Calculated properties

diffusion of the pair of substitutional Sn and a vacancy on Si sites along the (011) twin boundary in C54 TiSi2, with a the shortest axis and c the longest / RPBE (remark: not checked against measurements) / segregation energy from the same defect in bulk TiSi2 (negative if bound): -1.03 eV
dissociation of adsorbed O2 into 2 adsorbed O atoms on Rh(211) at an EtCp coverage of 1.7 nm⁻², 1.78 nm² cell / rev-vdW-DF2 / O-O distance in the transition state (breaking bond): 1.69 Å / magnitude of the transition state's imaginary frequency (rigid slab): 403 cm-1 / net Bader charge on the adsorbate in the transition state: -0.91 e / zero-point correction to the forward barrier: -0.03 eV
otherwise clean Ge(001)-2×1, reaction Ga(CH3)2* → GaCH3* + CH3* (decomposition of an adsorbed fragment; the group's CH3 moves to a surface Ge atom that is three or more bonds from its site, and its Ga atom bonds to a surface Ge atom that is two bonds from its site) at the two atoms of one dimer (Ge-Ga(CH3)2 and Ge-CH3), 2.56 nm² cell / rev-vdW-DF2//r²SCAN+rVV10 (remark: not checked against measurements) / reaction energy: -0.21 eV / reaction energy (to the product, at the best site found): -0.60 eV
H at a regular Si–Si bond near the interface of SiO2 on Si0.75Ge0.25(001) held at the Si lattice constant by strain, 1.5 Å into the Si0.75Ge0.25 from interface 1 / HSE06 (remark: one site in one model; the passivant doesn't stay bonded at the defect; the defect moves or rebonds away from this site; this method missed its lab check) / isotropic Ge-73 hyperfine coupling of the atom with the most spin (charge state 0): -131.8 MHz